Computed values

[HSE06] Hf_Mo + H adatom pair in a suspended 2H-MoTe2 monolayer (remark: the same atoms are lower as another defect; not checked against measurements): formation energy when neutral (from hcp Hf, H2 gas and bcc Mo) = -0.23 eV
[rev-vdW-DF2] vacancy of B beside O on N's site in free-standing monolayer h-BN (remark: not checked against measurements): formation energy when neutral (from O2 gas, α-B and N2 gas) = 5.32 eV
[rev-vdW-DF2] free-standing monolayer 2H-WSe2 with S replacing Se next to a vacancy of Se in the opposite Se plane (remark: not checked against measurements): formation energy when neutral (from α-S and solid Se) = 2.10 eV
[rev-vdW-DF2] substitutional defect (CF)_S in an unsupported 2H-WS2 monolayer (remark: a lower bound, as the guest's own compounds aren't counted; not checked against measurements): formation energy when neutral (W-rich, with C from graphite and F from F2 gas) = -0.65 eV, formation energy when neutral (S-rich, with C from graphite and F from F2 gas) = 0.60 eV
[rev-vdW-DF2] Al adatom on free-standing monolayer SnSe (puckered) (remark: a carrier spreads over the cell; its spin or shape changed in this method; not checked against measurements): formation energy when neutral (from fcc Al) = 1.50 eV
[HSE06] iodine adatom on a free-standing trigonal-prismatic (2H) MoSe2 monolayer (remark: not checked against measurements): formation energy when neutral (from solid I) = 0.77 eV